wurtzite InP (space group P63mc) / GGA-PBE / elastic constant C33 120.5 GPa / elastic constant C44 25.96 GPa
cubic Tl2SnCl6 (space group Fm-3m, cubic), under biaxial strain of -1.2% in the (001) plane / PBEsol0 / theoretical band gap 4.31 eV
orthorhombic ScTi3C4 (space group Cmmm, orthorhombic), under biaxial strain of +1.5% in the (010) plane / GGA-PBE / volume 11.0 Å³ per atom
rhombohedral ZnSiN2 (space group R3m, rhombohedral) / MACE-MPA-0 (machine-learned potential) / volume 10.9 Å³ per atom